First-principles data

At the r²SCAN level, a Zn atom (bonded to 4 O; 3.60 Å from the defect) at interstitial H (charge -1; as H on metal; nearest metals Zn at 1.6 Å, Zn at 1.7 Å, Zn at 2.7 Å, In at 2.9 Å and Zn at 3.2 Å) in amorphous oxide of In and Zn in the atomic ratio 1:3 (remark: such values missed their lab check; a learned potential made the glass; usually not the lowest form at this charge; includes a lasting rearrangement of the glass) shows a C_Q(⁶⁷Zn) of -21.8 MHz and a quadrupolar asymmetry parameter ηQ of 0.43.

According to HSE06 on r²SCAN geometries, a Zn atom (with a share of the trapped electrons; neighbours O at 1.96, 2.04 and 2.10 Å; nearest metal Ga at 2.44 Å; 3.69 Å from the defect) at interstitial H (charge -1; as a hydroxyl; nearest metals Ga at 2.4 Å, Zn at 2.5 Å, Zn at 2.5 Å, Zn at 2.7 Å and Zn at 2.7 Å) in amorphous oxide of Ga and Zn in the atomic ratio 1:2 (remark: such values missed their lab check; a learned potential made the glass; metals trap two of the electrons, and in HSE06 such forms are almost never as stable as charge +1; includes a lasting rearrangement of the glass) has a C_Q(⁶⁷Zn) of -19.5 MHz and a quadrupolar asymmetry parameter ηQ of 0.20.